compound  space group  system  functional  remark  result  experiment
ordered Sc0.5Al0.5N(11-20) surface  P3m1  6.7 Å thick layer  LDA  -  computed minimum direct band gap 2.308 eV  -
TaC  F-43m  -  r2SCAN+SOC  doubtful: it includes the strain energy of another functional's geometry  formation energy per atom -0.25 eV/atom  TaC (Fm-3m): formation enthalpy = -34.6 kcal/mol, or -0.75 eV/atom (298 K)
Li4SiGeO6(010) surface  Cm  4.7 Å thick layer  PBEsol  -  γ_surf 0.62 J/m2  -
α-quartz GeO2(0001) surface  -  9.4 Å thick layer  PBE  -  conduction band minimum below the vacuum level 4.91 eV  -
β-Y2Si2O7  C2/m  (110) surface, 16.1 Å film  PBEsol  -  ionization potential (IP) 6.38 eV  -
chalcopyrite AgGaSe2(110) surface  -  4.2 Å thick layer  vdW-DF2  doubtful: it includes the strain energy of another functional's geometry  γ_surf 0.23 J/m2  -
Y2GeSiO7  Cm  N substituting for O (site 5 of 5), 1 in 21  PBE  -  M_tot per cell 1 Bohr magnetons  -
ordered Sn0.4Si0.6C  R3m  bismuth on the silicon site (site 2 of 3), 1 out of 9  PBE  doubtful: it includes the strain energy of another functional's geometry  ΔE_sub 3.73 eV  -
Ga3AsSb2  P3m1  -  PET-MAD-S 1.6 (machine-learned potential)  -  cell volume per atom 26.9 A^3/atom  -
L12 NbRu3  Pm-3m  neutral O interstitial, 32-atom cell, Ru-rich  PBE  -  E_f -1.18 eV  -
HfZr4Nb2N7  C2/m  -  PBEsol  doubtful: it includes the strain energy of another functional's geometry  formation energy per atom -1.74 eV/atom  -
ZnSnO3  C2/m  -  PBE  -  cell volume per atom 12.8 A^3/atom  -
BiGaTe3  C2/m  -  TPSS  -  DOS near E_F (about ±0.4 eV) 0.474 states/eV per atom  -
ordered Cd0.5Zn0.5S(11-20) surface  R3m  9.9 Å thick layer  PBE  -  computed electronic band gap 1.90 eV  -
TaNbC2  P4/mmm  Ti substituting for Ta, 12.5% Ti  BLYP  -  DOS near E_F (about ±0.4 eV) 0.346 states/eV per atom  -
In2Ga2AlSb5(11-20) surface  R3m  9.0 Å thick layer  r2SCAN  -  mean nearest-neighbor separation 2.700 Å; film thickness measured between the outermost atomic centers 7.722 Å; min. internuclear distance 2.636 Å  -